{"formula": "Sc2GaAlO6", "sg": "Cm", "xc": "MACE-MPA-0 (machine-learned potential)", "volume per atom [Å3/atom]": 11}
{"formula": "GeLi4MgO8SiZn", "sg": "Pm, monoclinic", "case": "under an applied pressure of 1.5 GPa", "xc": "r²SCAN+D3(BJ)", "volume per atom [Å3/atom]": 10}
{"formula": "ordered Hf0.5Zr0.5N", "sg": "P4/nmm, tetragonal", "case": "under +1.2% shear between [100] and [001]", "xc": "vdW-DF-C09", "calculated electronic band gap [eV]": 0.0}
{"formula": "O4SrW", "sg": "I41/a, tetragonal", "case": "under an applied pressure of 6 GPa", "xc": "HSE06@PBE", "calculated minimum direct band gap [eV]": 6.354}
{"formula": "CN4Nb2Ti3", "sg": "R3m, rhombohedral", "xc": "DFT (PBEsol)", "heat of formation [eV per atom]": -1.5}
{"formula": "CoCu", "sg": "R-3m, rhombohedral", "case": "+1.5% strain along [11-20], no Poisson relaxation", "xc": "MEAM (force field)", "E(ε) − E(0) [meV atom⁻¹]": 2.332, "σ_uniaxial (tensile > 0) [GPa]": 4.187}
{"formula": "HfSi4TaV2", "sg": "Pmmm, orthorhombic", "xc": "DFT (PBE)", "volume per atom [Å3/atom]": 15}
{"formula": "SrPt5", "sg": "P6/mmm", "xc": "rSCAN", "density of states N(E) averaged over approximately EF ± 0.2 eV [states/eV per atom]": 0.532}